| Formula | System | Functional | Remark | Result |
|---|---|---|---|---|
| N dangling bond (back-bonded to two Si) near the nitrided SiO2/Si(110) interface | 0.3 Å into the amorphous SiO2 from interface 2, total charge 0, reaction: N-H → bare N + H on a nearby anion | RPBE | one path at one site in one model; not checked against measurements | forward barrier 2.15 eV |
| N dangling bond (back-bonded to two Si) near the SiO2/Si3N4 interface | 2.8 Å into the amorphous Si3N4 from interface 2, total charge 0, reaction: N-H → bare N + H on a nearby anion | RPBE | one path at one site in one model; no saddle lies above both ends; not checked against measurements | forward barrier 1.30 eV; reverse barrier 0.00 eV |
| V_N near the interface of coherently strained Al0.25Ga0.75N on GaN(0001) | 0.9 Å into the GaN from interface 2, the N face, (000-1), of GaN against Al0.25Ga0.75N, total charge +2, reaction: H in the N vacancy → the vacancy + H on a nearby anion | HISS | one path at one site in one model; not checked against measurements | forward barrier 2.57 eV; reverse barrier 1.00 eV; reaction energy (final less initial state) 1.56 eV |
| SiO2 on Si0.5Ge0.5(001) pseudomorphic to Si | Si dangling bond (backed by two Si and one Ge, a centre of the Pb family) near the interface, 0.9 Å into the Si0.5Ge0.5 from interface 1, total charge 0, reaction: Si• + HF → Si-F + H | RPBE | one path at one site in one model; the released atom ends up bonded, not free; an end point may not be fully relaxed; more than one step, with one saddle converged; not checked against measurements | forward barrier 1.10 eV |
| Si-centred dangling bond with C₃ back-bonds near the nitrogen-incorporated SiO2/4H-SiC polar-face interfaces | 0.7 Å into the 4H-SiC from interface 1, the Si face, (0001), of 4H-SiC against nitrided SiO2, total charge 0, reaction: Si• + HCl → Si-Cl + H | HSE06 hybrid DFT | one path at one site in one model; not checked against measurements | forward barrier 0.25 eV; reverse barrier 0.60 eV; reaction energy (final less initial state) -0.35 eV |
| a Si dangling bond (backed by two Si and one O) near the interface of HfO2 on Si(001) | 0.6 Å into the Si from interface 2, the lower (001) face of Si against HfO2, total charge 0, reaction: Si• + H2O → Si-OH + H | LC-ωPBE | one path at one site in one model; the released atom ends up bonded, not free; an end point may not be fully relaxed; more than one step, with one saddle converged; the path dips below its start; not checked against measurements | forward barrier 1.15 eV |
| an O vacancy near the interface of HfO2 on GaN(0001) | 4.8 Å into the amorphous HfO2 from interface 1, the Ga face, (0001), of GaN against HfO2, total charge +1, reaction: H in the O vacancy → the vacancy + H on a nearby anion | HSE06 hybrid DFT | one path at one site in one model; a higher saddle may be missing; not checked against measurements | forward barrier 2.60 eV; reverse barrier 0.55 eV |
| SiO2 on Si0.75Ge0.25(110) pseudomorphic to Si | Si dangling bond (backed by three Si, a centre of the Pb family) near the interface, 0.7 Å into the Si0.75Ge0.25 from interface 2, total charge 0, reaction: Si-H + H′2 → Si-H′ + HH′ | HSE06 hybrid DFT | one path at one site in one model; this method missed its lab check | forward barrier 2.43 eV; reverse barrier 2.43 eV; reaction energy (final less initial state) 0.00 eV |
| Ga dangling bond (back-bonds to two As and one O) near Al2O3 on In0.5Ga0.5As(001) with a cation-terminated surface | 0.5 Å into the In0.5Ga0.5As from interface 1, the upper cation-terminated (001) face of In0.5Ga0.5As against Al2O3, total charge 0, reaction: Ga-H + HF → Ga-F + H2 | HISS | one path at one site in one model; not checked against measurements | forward barrier 0.47 eV; reverse barrier 0.99 eV; reaction energy (final less initial state) -0.52 eV |
| a regular Ge-Ge bond near the interface of GeO2 on Ge(001) (model 2) | 0.0 Å into the Ge from interface 1, total charge 0, reaction: Ge-Ge + HF → Ge-F + H-Ge | r²SCAN+rVV10 | one path at one site in one model; may include a change elsewhere in the stack; not checked against measurements | forward barrier 1.83 eV |